DFT results

CoRb₃H₆ (Fm3̄m, no. 225) was studied in r2SCAN+rVV10, where its calculated direct band gap equals 2.575 eV.
The (100) surface of Cu2InAlSe4 (I-42m) (14.2 Å film) was studied in vdW-DF2 (remark: doubtful: it includes the strain energy of another functional's geometry), where its specific surface energy equals 0.49 J m-2.
Within DFT-PBEsol, YLa₅P₂S₄ (P1, no. 1) is found to have a volume of 24.5 Å³/atom.
Within rVV10, a nanosheet of TiSbSe₄ (C2/m, no. 12) (3-layer slab) is found to have a density of states within about 0.2 eV of the Fermi energy of 0.501 states/eV per atom.